DFT results

When oxygen-vacancy–hydrogen complex near the interface of an amorphous SiO2 film on amorphous InGaZnO4 (within non-crystalline InGaZnO4, 0.8 Å from interface no. 1) is calculated with DFT (r2SCAN) (remark: one site in one model; shallow levels aren't counted; the passivant doesn't stay bonded at the defect; includes a wider rearrangement of the stack), the charge state stable throughout the band gap of amorphous InGaZnO4 is 3 e. We ran HISS on substitutional Ga on an Al site near the amorphous Al2O3/amorphous InGaZnO4 interface (at a depth of 0.5 Å in amorphous Al2O3 from interface 1, 4-fold coordinated by O) (remark: one site in one model; shallow levels aren't counted) and found that its charge state stable throughout the band gap of amorphous InGaZnO4 is 0.00 e. We ran TASK on O-vacancy defect near the interface of an amorphous HfO2 film on amorphous InGaZnO4 (5.1 Å from interface 1 in a-InGaZnO4, coordinated by 2 Ga, 1 In and 1 Zn) (remark: one site in one model; shallow levels aren't counted; the defect moves or rebonds away from this site; a lower structure may be missing) and found that its charge state stable throughout the band gap of amorphous InGaZnO4 is 2 e.